Computed values

transition-state theory on r2SCAN+rVV10 gives the reaction F* + H* → HF(g) (recombinative desorption) at facing atoms of two dimer rows (Si-F and Si-H) on (001)-(2×1) surface of Si, clean away from the reaction site (in-plane supercell area 2.36 nm²) (remark: this method missed its lab check on barriers; a state with two lone dangling bonds may have a lower, spin-polarized form) a log10 of the rate constant of crossing the barrier in s⁻¹ (400 °C) of -8.7, a log10 of the rate constant of crossing the barrier in s⁻¹ (600 °C) of -3.6, a log10 of the rate constant of crossing the barrier in s⁻¹ (800 °C) of -0.3 and a log10 of the rate constant of crossing the barrier in s⁻¹ (1000 °C) of 1.9.
transition-state theory on r2SCAN+rVV10 gives the reaction Zr-O-H* + SiH3(NiPr2) → Zr-O-SiH3* + HNiPr2 (next cycle's ligand exchange; following O-H* + ZrCl4 → O-ZrCl3* + HCl and then O-ZrCl3* + H2O → O-ZrCl2(OH)* + HCl and then O-ZrCl2(OH)* + H2O → O-ZrCl(OH)2* + HCl and then O-ZrCl(OH)2* + H2O → O-Zr(OH)3* + HCl; the grafted Zr is bonded to one O and one OH of the surface) on α-cristobalite SiO₂(101) at a hydroxyl coverage of 4.9 nm⁻² (one OH per silanol Si) (A_cell = 1.63 nm²) (remark: this method missed its lab check on barriers; a higher saddle may lie on the way; the products lie above the transition state) a log10 of the rate constant of crossing the barrier in s⁻¹ (from an intermediate, 100 °C) of 7.7, a log10 of the rate constant of crossing the barrier in s⁻¹ (from an intermediate, 200 °C) of 8.5, a log10 of the rate constant of crossing the barrier in s⁻¹ (from an intermediate, 300 °C) of 9.0 and a log10 of the rate constant of crossing the barrier in s⁻¹ (from an intermediate, 400 °C) of 9.3.
transition-state theory on RPBE//r2SCAN+rVV10 gives the etch step HF(g) → F (on 1 Al) + H (on 1 O), with the surface's O-Al and O-Al parted (HF splitting its H-F bond, starting over Al and O) on a-Al₂O₃ with F at an areal density of 7.2 × 10¹⁴ cm⁻² (A_cell = 1.11 nm²) (remark: not checked against measurements; one patch of a glass that a learned potential made; the surface is metastable, as it has a lower form) a log10 of the rate constant of crossing the barrier in s⁻¹ (from the adsorbed state, 25 °C) of 5.2, a log10 of the rate constant of crossing the barrier in s⁻¹ (from the adsorbed state, 250 °C) of 8.6 and a log10 of the rate constant of crossing the barrier in s⁻¹ (from the adsorbed state, 600 °C) of 10.4.
transition-state theory on r2SCAN+rVV10 predicts that the reaction Ge-H* + TiCl4 → Ge-Cl* + TiHCl3 (ligand's swap with surface hydrogen) on H-covered Ge(100)-(2×1) at 1 ML (one H per dimer atom) (in-plane supercell area 1.28 nm²) (remark: not checked against measurements; the products lie above the transition state) has a log10 of the rate constant of crossing the barrier in s⁻¹ (from the adsorbed state, 300 °C) of 2.4 and a log10 of the rate constant of crossing the barrier in s⁻¹ (from the adsorbed state, 400 °C) of 3.9.
transition-state theory on rev-vdW-DF2//r2SCAN+rVV10 gives the etch step (*N)3SiF + HF(g) + HF(g) → (*N)2SiF2 + *NH + HF(g) (HF breaking the Si-N back bond, with a second HF as the proton's relay) on F/NH-terminated a-Si₃N₄ (4.3 F/nm², 4.3 NH/nm²) (Si site, starting coordination 1 F (1.58 Å) + 3 N (1.73, 1.77, 1.80 Å), rupture of the 1.80 Å bond, lateral cell area 1.16 nm²) (remark: r2SCAN+rVV10 missed its lab check on barriers; a lower path may exist; its edge-sharing tetrahedra may be unusually reactive; one patch of a glass that a learned potential made; one site of one small amorphous model; the surface is metastable, as it has a lower form) a log10 of the rate constant of crossing the barrier in s⁻¹ (from the adsorbed state, 25 °C) of -11.0, a log10 of the rate constant of crossing the barrier in s⁻¹ (from the adsorbed state, 250 °C) of -1.5 and a log10 of the rate constant of crossing the barrier in s⁻¹ (from the adsorbed state, 600 °C) of 3.6.
transition-state theory on r2SCAN+rVV10 predicts that the reaction WF6 → WF5* + F* (dissociative adsorption) on clean monoclinic HfO₂(1̄11) (in-plane supercell area 1.31 nm²) (remark: this method missed its lab check on barriers) has a log10 of the rate constant of crossing the barrier in s⁻¹ (from the adsorbed state, 100 °C) of 9.2, a log10 of the rate constant of crossing the barrier in s⁻¹ (from the adsorbed state, 200 °C) of 10.0, a log10 of the rate constant of crossing the barrier in s⁻¹ (from the adsorbed state, 300 °C) of 10.5 and a log10 of the rate constant of crossing the barrier in s⁻¹ (from the adsorbed state, 400 °C) of 10.8.
transition-state theory on RPBE//r2SCAN+rVV10 gives the etch step *AsH2 + *AsH → *As + AsH3(g) (AsH3 forming from AsH2 and a neighbouring AsH; once the site has reacted with 3 HBr) on GaAs(110) (clean surface) (A_cell = 1.35 nm²) (remark: not checked against measurements; the initial surface may have a lower form; the products lie above the transition state) a log10 of the rate constant of crossing the barrier in s⁻¹ (25 °C) of 3.5, a log10 of the rate constant of crossing the barrier in s⁻¹ (250 °C) of 7.3 and a log10 of the rate constant of crossing the barrier in s⁻¹ (600 °C) of 9.4.
transition-state theory on rev-vdW-DF2//r2SCAN+rVV10 predicts that the reaction H2O → OH* + H* (dissociative adsorption) on adsorbate-free Au(111) (in-plane supercell area 1.16 nm²) (remark: r2SCAN+rVV10 missed its lab check on barriers) has a log10 of the rate constant of crossing the barrier in s⁻¹ (from the adsorbed state, 300 °C) of -3.4.